Within ωB97M-V without VV10//ωB97X-D3(BJ), gaseous V(NEtMe) (name: (ethylmethylamido)vanadium) (remark: not checked against measurements) is found to have a mean static electronic polarizability volume α′ of 19.9 Å^3.
Within r²SCAN, an osmium substitutional on silicon in α-quartz SiO2 in #154 (net magnetization 2 μB (q = 0), 3 μB (q = -1), metastable geometry for q = 0) (remark: this method missed its lab check) is found to have an acceptor ionization energy (0/-) of 3.82 eV and a (0/-) charge transition level below the CBM of 2.79 eV.
Within ωB97M-V//ωB97X-D3(BJ), the gas-phase dissociation HfCp2(OH) → HfCp(OH) + Cp (remark: not checked against measurements; spin-contaminated) is found to have a ΔE_diss(0 K) of 4.33 eV.
A Zn atom (bonded to 4 O; 3.60 Å from the defect) at an O vacancy holding two H (charge 0; as two H on metals; the missing O was bonded to 1 Ga and 2 Zn; nearest metals Zn at 1.5 Å, Zn at 2.7 Å, Zn at 2.8 Å, Zn at 3.5 Å and Ga at 3.5 Å) in amorphous form of InGaZnO4 was studied in r²SCAN (remark: not checked against measurements; a learned potential made the glass; the structure isn't a minimum in HSE06; includes a lasting rearrangement of the glass; with the core hole its sign may differ), where its initial-state chemical shift of the Zn 1s binding energy from its mean in the defect-free film equals 0.24 eV and its initial-state Zn 1s core-level binding energy shift relative to the same atom in the defect-free structure equals 0.05 eV.
The reaction imidazole → N2C3H3* + H* (by N-H scission) on OH-terminated amorphous Al2O3 (7.2 OH nm⁻²) (1.11 nm² periodic slab model) was studied in r2SCAN+rVV10 (remark: one patch of a glass that a learned potential made; the product is barely a minimum; the slab has a lower form), where its final-state (FS) bond length of the new H–O bond equals 1.01 angstrom and its final-state (FS) bond length of the new N–Al bond equals 2.11 angstrom.
Within rev-vdW-DF2, MoF6 on 1 ML fcc-site H preadsorbed on Co(0001) (intact molecule, surface coverage 1.19 nm^-2) (remark: not checked against measurements) is found to have an adsorbate binding energy E_b (more negative = stronger binding) of -0.49 eV.
A surface Al atom (bonded to 8 Al, and to O of the adsorbate; level with the adsorbate-free surface's top heavy atom; one of 2 alike) beside the adsorbed product of the step MoO2Cl2 → MoOCl2* + O* on bare Al(111) (coverage 0.91 per nm²) was studied in RPBE ΔSCF on r2SCAN+rVV10 geometries (remark: its lab check passed, but had no case like this; the product may have lower forms), where its Al 2p3/2 BE (vs. E_F, one-point calibration to experiment) equals 73.10 eV and its ΔBE(Al 2p3/2) vs. the substrate peak equals 0.46 eV.
the gas-phase dissociation Al(OAc)2⁻ (rearranged) → Al(OAc) + OAc⁻ was studied in ωB97M-V//ωB97X-D3(BJ) (remark: not checked against measurements), where its D(0 K) equals 1.82 eV.
The ligand transfer F* + BCl3 → Cl* + BFCl2, which hands Cl to a top Hf atom (originally bonded to 6 F) on HfF4 in amorphous form (in-plane supercell area: 1.39 nm2) was studied in r2SCAN+rVV10 (remark: one site of one small amorphous model), where its zero-point vibrational energy correction to the TS energy, with separated reactants as the zero of energy equals 0.02 eV, its ZPVE correction to the adsorption energy before reaction equals 0.04 eV and its zero-point energy correction to the reaction energy, from separated reactants to separated products equals 0.02 eV.
A ruthenium interstitial defect in m-HfO2 (charge +3, spin 1/2, about Ci symmetry, nucleus: O with 1 Ru at 1.98 Å and 3 Hf at 2.19 to 2.22 Å, 1.98 Å from the atom with the most spin, mean of 2 alike) was studied in DD-PBE0 on HSE06 geometries, where its ¹⁷O isotropic hyperfine coupling constant equals -4.83 MHz, its ¹⁷O anisotropic HFCC A_aniso (A∥ = A_iso + 2A_aniso) equals -11.3 MHz, its ¹⁷O quadrupole coupling constant equals -3.80 MHz and its integrated spin magnetization in the atom's Voronoi volume equals 0.065 electrons.
Within LAK on r2SCAN geometries, an O atom (bonded to 3 Ga; 3.79 Å from the defect) at an O vacancy holding one H (charge +1; as H on metal; the missing O was bonded to 3 Ga; nearest metals Ga at 1.8 Å, Ga at 2.0 Å, Ga at 2.0 Å, Zn at 3.2 Å and Ga at 3.4 Å) in amorphous gallium-zinc oxide (5:1 Ga:Zn) (remark: such values missed their lab check; a learned potential made the glass; includes a lasting rearrangement of the glass) is found to have a ¹⁷O C_Q of 6.03 MHz.
Within transition-state theory with Eckart tunneling on PW6B95-D3(BJ)//ωB97X-D3(BJ), the gas-phase reaction Si(OCH3)3(CH2CH2CH3) + B(OH)(OSiH3)2 → Si(OCH3)2(CH2CH2CH3)(OB(OSiH3)2) + CH3OH (second reactant: a molecular model of boron's hydroxyl; surface modeled: silica) (remark: not checked against measurements) is found to have a log10 rate constant (cm3 molecule-1 s-1, 100 °C, high-P limit) of -28.9, a log10 rate constant (cm3 molecule-1 s-1, 200 °C, high-P limit) of -26.4, a log10 rate constant (cm3 molecule-1 s-1, 300 °C, high-P limit) of -24.7 and a log10 rate constant (cm3 molecule-1 s-1, 400 °C, high-P limit) of -23.5.
Within rev-vdW-DF2//r2SCAN+rVV10, the reaction La* + NH3(g) → La(NH3)* at a top La atom (originally bonded to 9 F) on LaF3(0001) (1.33 nm² cell) (remark: not checked against measurements) is found to have a ΔE of ligand uptake of -0.84 eV.
Within r2SCAN+rVV10, a C atom (bonded to 2 O and C) of intact adsorbed acetic acid on hydroxylated monoclinic ZrO2(-111), with 4.5 bridging OH per nm² (coverage 0.75 per nm²) (remark: at best metastable, as a reacted form is lower; a bond of the surface opens) is found to have a minimum C–O bond length of 1.24 angstrom, a largest bond length d(C–O) of 1.28 angstrom, a C-C bond distance of 1.50 angstrom and a height above the topmost non-hydrogen atom of the adsorbate-free surface of 1.6 angstrom.
the gas-phase dissociative ionization e⁻ + AlHMeCl → AlHMe + Cl⁺ + 2 e⁻ was studied in PBE0-D3(BJ)//ωB97X-D3(BJ) (remark: not checked against measurements), where its E_th (thermochemical, 0 K) equals 18.06 eV.
a 3-layer stack of BN in Ab Bc Ab stacking (planes listed from the bottom, A/B/C for anions, doped via symmetric top and back gates, Fermi-Dirac smearing of 300 K, atomic coordinates frozen) was studied in DFT-LDA (remark: not checked against measurements), where its share of the doped holes in layer 1 from the bottom at p_2D = 3×10¹³ cm⁻² equals 0.46, its share of the doped holes in layer 2 from the bottom at p_2D = 3×10¹³ cm⁻² equals 0.07, its share of the doped holes in layer 3 from the bottom at p_2D = 3×10¹³ cm⁻² equals 0.46, its share of the doped holes in layer 1 from the bottom at p_2D = 1×10¹³ cm⁻² equals 0.46, its share of the doped holes in layer 2 from the bottom at p_2D = 1×10¹³ cm⁻² equals 0.07 and its share of the doped holes in layer 3 from the bottom at p_2D = 1×10¹³ cm⁻² equals 0.46.
A Zn atom (bonded to 4 O; 2.42 Å from the defect) at interstitial H (charge -1; as a hydroxyl; nearest metals In at 2.3 Å, Zn at 2.4 Å, In at 2.5 Å, Zn at 2.5 Å and In at 2.7 Å) in amorphous In-Ga-Zn-O (In:Ga:Zn = 4:1:1) was studied in HSE06 on r2SCAN geometries (remark: such values missed their lab check; a learned potential made the glass; it may ionize in a larger cell; metals trap two of the electrons, and in HSE06 such forms are almost never as stable as charge +1), where its C_Q (e²qQ/h) of ⁶⁷Zn equals -21.7 MHz.
Within ωB97M-V/SMD//B3LYP-D4, the aqueous cleavage of the Si-Si bond of Si(OSiH3)(SiH3)2-SiH3 (a cluster model of silicon under its native oxide) by F⁻ (microsolvated by 3 extra waters, 1 mol/L etchant, associative route) (remark: this method missed its lab check; the change with temperature is unreliable) is found to have an activation free energy at 80 °C (largest rise from the reactants or any earlier minimum) of 98.8 kJ/mol and a log10 of the reaction rate per bond in 1/s from the Eyring equation at 80 °C with 1 M etchant of -1.7.
Within r²SCAN, a freestanding 0.5 nm (010) film of nickel silicide (NiSi) in #62 (3-monolayer film, J ∥ [001], 300 K) (remark: not checked against measurements) is found to have a ballistic-limit G/W of 4.49 G₀/nm, an area-normalized ballistic conductance of 0.696 ×10¹⁵ S/m², an area-normalized ballistic conductance relative to bulk of 1.38 and a bulk-normalized conductivity (CRTA, same τ as bulk) of 1.11.
Within ωB97M-V//ωB97X-D3(BJ), the gas-phase dissociation InMe2(OtBu) → InMe2 + OtBu (remark: not checked against measurements) is found to have a ΔE_diss(0 K) of 3.48 eV.
Within DD-RSH-CAM, an iron substitutional on magnesium in tetragonal MgF2 (remark: a further charge may be stable; the carriers may be the host's own; a charge may not be stable; this method missed its lab check) is found to have a maximum stable charge state of 3 e.
Within rev-vdW-DF2, the band of the antisymmetric Si-N stretch of NH bonded to two Si (mixed with the bend of NH bonded to two Si; motion of the slab's own bonds; 9 modes per cell) on β-Si3N4(0001) with 6.0 F and 6.0 NH per nm² (1.5 nm² cell) (remark: such values missed their lab check in r2SCAN+rVV10) is found to have an intensity-weighted ⟨ν̃_harm⟩ of 940 cm⁻¹.
Within B2GP-PLYP-D3(BJ)//ωB97X-D3(BJ), dissociative electron attachment to gas-phase GeCl(NH2)3 forming NH2⁻ and GeCl(NH2)2 (remark: not checked against measurements) is found to have an E_th (thermochemical, 0 K) of 3.04 eV.
Within PBEsol ΔSCF on HSE06 geometries, an O atom (bonded to 1 Si at 1.59 Å and 1 Ga at 1.78 Å with an angle of 125°; 1.0 Å into the amorphous SiO2 from the interface at the metal face (0001) of Al0.25Ga0.75N) in a stack of SiO2 on the polar faces of Al0.25Ga0.75N (remark: atoms' shifts narrowly missed their lab check; one small model of the interface) is found to have an O 1s XPS peak shift towards higher binding energy from the average position inside the amorphous SiO2 of -1.51 eV, a ΔE_B(O 1s, initial state) relative to the amorphous SiO2 interior mean of -0.72 eV and an O 1s final-state shift vs. the mean BE inside the a-SiO2 layer of -0.79 eV.